[r²SCAN+D4] Au1 F7 Xe1 (space group P1): lattice energy = 107.0 kJ mol⁻¹
[r²SCAN+D4] SBr2 (space group Pnn2): lattice energy = 47.6 kJ mol⁻¹, non-dispersion-corrected lattice energy = 23.5 kJ mol⁻¹
[r²SCAN+D4] N2 O4 S6 (space group P1): lattice energy = 164.8 kJ mol⁻¹
[r²SCAN+D4] SbBr3 (space group Pnma): lattice energy = 74.0 kJ mol⁻¹